DFT results

compound & space group & case & theory & remark & result & measured \\
\hline
Sn3Si5Ge8 & P3m1, no. 156 & In on the Si site (site 1 of 5), sublattice concentration 1/15 & SOGGA11 & doubtful: it includes the strain energy of another functional's geometry & substitution energy 0.26 eV & - \\
AcFBrI & R3m, no. 160 & - & rVV10 & - & energy of formation -2.95 eV/atom & - \\
MnNi4Si2Ge4 & I-42m, no. 121 & - & r2SCAN meta-GGA & - & net moment 0.40 μB/atom & - \\
Hf3S4Te2 & C2/m & - & r²SCAN+D3(BJ) & - & lattice constant a 15.10 Å; lattice constant b 3.713 Å; lattice constant c 8.925 Å & - \\
CsNaPH & P3m1, no. 156 & - & HSE06 hybrid DFT & - & lattice constant a 5.105 Å; lattice constant c 4.908 Å; density 2.817 g/cm³; mean distance to the nearest neighbour 2.240 Å; mean distance from Na to its 6 nearest neighbours 3.114 Å & - \\
Ca3MgPd8 & R3m & Hf substituting for Ca (next to 3 Ca, 1 Mg and 12 Pd), 1 in 12 & r2SCAN meta-GGA & - & density of states within about 0.4 eV of the Fermi level 0.556 states/eV per atom & - \\
Co2Ag2Cu & R3m, no. 160 & - & vdW-DF-C09 & - & net moment 0.66 μB/atom & - \\
Ba2CuZn & R3m, no. 160 & (11-20)-oriented surface, slab thickness = 6.7 Å & r2SCAN meta-GGA & - & work function 2.43 eV & - \\
stage-1 LiC6 & - & - & r2SCAN meta-GGA & - & lattice constant a 4.309 Å; lattice constant c 3.661 Å; density 2.228 g/cm³; mean distance to the nearest neighbour 1.562 Å; shortest distance between two atoms 1.434 Å & a = 4.305 Å (X-ray powder diffraction) \\
FeAl2B2 & P4/mbm & neutral B-on-Fe antisite, 40-atom cell, from the pure elements & PET-OMat-S (machine-learned potential) & - & defect formation energy 3.03 eV & - \\
Hf2TaAg & Ama2, no. 40 & - & BEEF-vdW & doubtful: it includes the strain energy of another functional's geometry & energy of mixing from Ta3Ag and Hf3Ag in the Pm-3n structure -16.65 meV/atom & - \\
InGeO3 & P-31m & - & r2SCAN meta-GGA & - & hole mass (harmonic mean over directions) 0.849 m_e & - \\